First-principles data

formula & space group & system & functional & remark & result & lab value \\
\hline
MoS10Ta4 & - & atomically thin sheet & r2SCAN+SOC & - & density of states within about 0.2 eV of the Fermi level 0.441 states/eV per atom & - \\
AlCuPt2 & P4/mmm, no. 123 & biaxially strained by +0.5% in the (100) plane & GGA-PBE & - & density of states within about 0.2 eV of the Fermi level 0.202 states/eV per atom; mean Fermi velocity 5.788 10⁵ m/s; energy relative to the unstrained cell 0.581 meV/atom; mean in-plane stress, positive in tension 1.369 GPa & - \\
CNb2O2 & - & atomically thin sheet & WC & - & density of states within about 0.2 eV of the Fermi level 0.199 states/eV per atom & - \\
GeHfSi3Ti & C2, no. 5 & - & DFT-LDA & - & density of states within about 0.2 eV of the Fermi level 0.339 states/eV per atom & - \\
Fe2Ni & P-3m1 & - & DFT-LDA & - & density of states within about 0.2 eV of the Fermi level 1.014 states/eV per atom; mean Fermi velocity 2.879 10⁵ m/s; spin polarisation near the Fermi level -57.71 %; largest spin moment on one atom 2.531 μB & - \\
CuSnO2 & P4mm & on the lattice of CdSnO2 & DFT-LDA & - & density of states within about 0.2 eV of the Fermi level 0.435 states/eV per atom; mean Fermi velocity 3.174 10⁵ m/s & - \\
AlLa2MnO6 & P4/mmm, no. 123 & at 12 GPa & GGA-PBE & doubtful: the average over energy may be far from the value at the Fermi level itself, and can even change the other way & density of states within about 0.2 eV of the Fermi level 0.209 states/eV per atom; spin polarisation near the Fermi level -47.50 % & - \\
NiPd2PtSi4 & Pm, no. 6 & - & r²SCAN & - & density of states within about 0.2 eV of the Fermi level 0.271 states/eV per atom & - \\
brucite-type CoH2O2 & - & biaxially strained by -1.6% in the (0001) plane & optB88-vdW & doubtful: the average over energy may be far from the value at the Fermi level itself, and can even change the other way & density of states within about 0.2 eV of the Fermi level 0.894 states/eV per atom & - \\
Tc & Im-3m & - & r²SCAN & - & density of states within about 0.2 eV of the Fermi level 1.294 states/eV per atom; mean Fermi velocity 6.318 10⁵ m/s; energy relative to the fcc structure 155.4 meV/atom & - \\
TiC2 & P6/mmm & - & GGA-PBEsol & - & density of states within about 0.2 eV of the Fermi level 0.333 states/eV per atom; mean Fermi velocity 4.924 10⁵ m/s & - \\
Mo5Ta & P2/m, no. 10 & - & BLYP & - & density of states within about 0.2 eV of the Fermi level 0.547 states/eV per atom & - \\
TaWC2 & R-3m & +3.6% uniaxial strain along [0001] & GGA-PBE & - & density of states within about 0.2 eV of the Fermi level 0.387 states/eV per atom; mean Fermi velocity 7.543 10⁵ m/s; energy relative to the unstrained cell 17.84 meV/atom; uniaxial stress, positive in tension 14.35 GPa & - \\
VSi & Cmmm & - & GGA-PBE & - & density of states within about 0.2 eV of the Fermi level 0.730 states/eV per atom & - \\
Mo3W4 & Fmm2, no. 42 & uniaxial [010] strain of +2% & rSCAN & - & density of states within about 0.2 eV of the Fermi level 0.472 states/eV per atom; energy relative to the unstrained cell 7.543 meV/atom; uniaxial stress, positive in tension 7.601 GPa & - \\
Se4TaW & - & atomically thin sheet, under an in-plane biaxial strain of +0.75% & GGA-PBE & - & density of states within about 0.2 eV of the Fermi level 0.531 states/eV per atom & - \\
tetragonal O3RuSr & I4/mcm, no. 140 & - & AM05 & - & density of states within about 0.2 eV of the Fermi level 0.591 states/eV per atom; spin polarisation near the Fermi level -20.08 %; largest spin moment on one atom 1.148 μB & O3RuSr (perovskite, Pnma): ordered moment = 1.4 μB (for Ru, neutron diffraction) \\
LaPt5 & P6/mmm & - & GGA-PBEsol & - & density of states within about 0.2 eV of the Fermi level 0.719 states/eV per atom & - \\
HfN2Zr & P-6m2, no. 187 & - & GGA-PBEsol & - & density of states within about 0.2 eV of the Fermi level 0.248 states/eV per atom & - \\
NbTe2 & R3m & at 8 GPa & r²SCAN & - & density of states within about 0.2 eV of the Fermi level 0.812 states/eV per atom; mean Fermi velocity 2.829 10⁵ m/s & - \\
MoSi2-type CuHf2 & - & biaxially strained by +1.6% in the (001) plane & vdW-DF-C09 & - & density of states within about 0.2 eV of the Fermi level 0.555 states/eV per atom; mean Fermi velocity 3.948 10⁵ m/s; energy relative to the unstrained cell 5.322 meV/atom; mean in-plane stress, positive in tension 2.761 GPa & - \\
Nb6PdPt & P4/mmm, no. 123 & - & GGA-PBEsol & - & density of states within about 0.2 eV of the Fermi level 1.052 states/eV per atom & - \\
CuSn3 & C2/m & - & GGA-PBEsol & - & density of states within about 0.2 eV of the Fermi level 0.425 states/eV per atom & - \\
CuS4Y2 & I4/mmm, no. 139 & - & GGA-PBE & doubtful & density of states within about 0.2 eV of the Fermi level 0.168 states/eV per atom & - \\
CoFeNi & P3m1, no. 156 & - & GGA-PBEsol & - & density of states within about 0.2 eV of the Fermi level 1.251 states/eV per atom; mean Fermi velocity 2.417 10⁵ m/s; spin polarisation near the Fermi level -63.15 %; largest spin moment on one atom 2.384 μB; Drude plasma energy (mean over directions) 5.696 eV; Drude plasma energy (in the basal plane) 5.920 eV & - \\
C4GeSi5 & Cm, no. 8 & biaxially strained by +2.4% in the (001) plane & GGA-PBEsol & - & density of states within about 0.2 eV of the Fermi level 0.092 states/eV per atom; mean in-plane stress, positive in tension 7.670 GPa & - \\
Mn3Fe5 & Cmm2 & - & LDA (VWN) & - & density of states within about 0.2 eV of the Fermi level 1.383 states/eV per atom; spin polarisation near the Fermi level 37.95 %; largest spin moment on one atom 2.134 μB & - \\
C2ScTlZn & P-4m2, no. 115 & lattice parameters set to ScZnInC2 values & WC & doubtful & density of states within about 0.2 eV of the Fermi level 0.166 states/eV per atom & - \\
LaRuSi & P4/nmm & -4.5% biaxial strain in the (001) plane & GGA-PBE & - & density of states within about 0.2 eV of the Fermi level 0.870 states/eV per atom; energy relative to the unstrained cell 55.09 meV/atom; mean in-plane stress, positive in tension -7.755 GPa & - \\
hexagonal close-packed Ti & - & - & GGA-PBEsol & - & density of states within about 0.2 eV of the Fermi level 1.046 states/eV per atom & - \\
TaTiN2 & P-6m2 & - & GGA-PBE & - & density of states within about 0.2 eV of the Fermi level 0.670 states/eV per atom; mean Fermi velocity 2.471 10⁵ m/s & - \\
AlLa2O6Ru & I4/m, no. 87 & ε = +2.4% along [001], all other strain components zero & GGA-PBE & - & density of states within about 0.2 eV of the Fermi level 0.473 states/eV per atom; spin polarisation near the Fermi level -94.20 %; largest spin moment on one atom 0.567 μB; energy relative to the unstrained cell 6.576 meV/atom; uniaxial stress, positive in tension 7.050 GPa & - \\